According to DFT (r2SCAN), CsNa2TaO4 (I-42m) has a first-neighbor distance r(Ta–O) of 1.86 Å, a first-neighbor distance r(Na–O) of 2.39 Å and a first-neighbor distance r(Cs–O) of 2.95 Å.
At the DFT (r2SCAN) level, NbFe4Al3 (P4/mmm) shows a volume of 13.0 Å^3/atom.
At the DFT (r2SCAN) level, TiPd4Zn2Ga (P4/mmm) shows an electron occupation of the 4s subshell per gallium atom of 1.2, a centre of gravity of the occupied Ga 4s states with respect to the Fermi energy of -7.49 eV, an electron occupation of the 4p subshell per gallium atom of 2.6 and a centre of gravity of the occupied Ga 4p states with respect to the Fermi energy of -3.97 eV.
According to DFT (r2SCAN), ScNbSi (I4/mmm) has an electric field gradient V_zz at Sc of -2.11 ×10²¹ V/m², a η of the EFG at Sc of 0.00, a Sc quadrupolar coupling magnitude of 11.2 MHz, a frequency of the uppermost Sc NQR line of 2.40 MHz, an electric field gradient V_zz at Nb of 2.79 ×10²¹ V/m² and a η of the EFG at Nb of 0.37.
According to DFT (r2SCAN), CeYO2Te (I4mm) has an electron effective mass m_n* (density of states) of 1.4 m₀, an effective conduction band density of states (300 K) of 4e+19 per cm³, a CB1–CB2 separation within the CBM spin channel of 0.25 eV, an energy distance to the bottom of the conduction band of opposite spin of 0.29 eV, a hole mass of 18 m₀ and a valence band DOS mass of 11 m₀.
At the DFT (r2SCAN) level, PtAg5Au4 (P4/mmm) shows a reflectivity (450 nm) of 49 %, a reflectivity (550 nm) of 74 %, a reflectivity (633 nm) of 78 % and a reflectivity (650 nm) of 79 %.
At the DFT (r2SCAN) level, La3Ga2Al4 (C2/m) shows a color coordinate L* of 74, an a* of 1, a b* coordinate in CIELAB colour space of -3 and a CIELAB chroma of 3.
At the r2SCAN + spin-orbit coupling level, CsBiSiS4 (P21/c) shows a valence-band spin-splitting energy of 0.00 meV, a k-linear spin-splitting coefficient of the valence band of 0.00 eV Å, a spin-orbit-induced spin splitting in the conduction band of 0.00 meV and a conduction band spin splitting parameter α_c of 0.00 eV Å.
At the DFT (r2SCAN) level, Ni2Pt5Ge (Pbam) shows a Ni 3d partial density of states at the Fermi level per eV per Ni atom of 0.67, a Pt 5d partial density of states at the Fermi level per eV per Pt atom of 0.30, a Ge 4s partial density of states at the Fermi level per eV per Ge atom of 0.039 and a Ge 4p partial density of states at the Fermi level per eV per Ge atom of 0.14.
According to r2SCAN+rVV10, UOI3 (C2/m) has an electron effective mass m_n* (density of states) of 12 m₀, an effective conduction band density of states (300 K) of 1.1e+21 per cm³, a CB1–CB2 separation within the CBM spin channel of 0.08 eV, a hole mass of 1.4 m₀, a valence band DOS mass of 3.3 m₀ and a N_v at room temperature of 1.5e+20 per cm³.
According to DFT (r2SCAN), Zr4NbRu5 (P4/mmm) has a σ_abs/V for a small spherical nanoparticle in water at λ = 400–700 nm of 9.2 μm²/μm³ and a σ_abs/V for a small spherical nanoparticle in water at λ = 700–1350 nm of 4.8 μm²/μm³.
At the DFT (r2SCAN) level, Sc2IrPtIn4 (Amm2) shows an elastic stiffness C44 of 37.6 GPa, an elastic stiffness C55 of 50.2 GPa and an elastic stiffness C66 of 72.4 GPa.